[HSE06-D3(BJ)//r²SCAN+rVV10] amorphous SiO2 surface bearing 4.1 OH groups per nm², full inhibitor layer of hexafluoroacetylacetone (enol) (bound by Hhfac + OH* → C5HO2F6* + H2O), A = 1.45 nm², θ = 2.8 molecules nm⁻² (remark: r2SCAN+rVV10 missed its lab check on layers' densities and losses; one patch of a glass that a learned potential made; the full layer is unfavourable at 200 °C and 100 Pa; the slab has a lower form; this layer may not form): average energy change of the reaction per molecule = 0.34 eV, energy change on re-adsorption of the most loosely bound inhibitor molecule = 0.61 eV
[r²SCAN+rVV10] amorphous HfO2 surface bearing 6.7 OH groups per nm², full inhibitor layer of CF3COOH (bound by CF3COOH + OH* → C2O2F3* + H2O), A = 1.19 nm², θ = 4.2 molecules nm⁻² (remark: this method missed its lab check on layers' densities and losses; one patch of a glass that a learned potential made): average energy change of the reaction per molecule = -0.69 eV, energy change on re-adsorption of the most loosely bound inhibitor molecule = -0.21 eV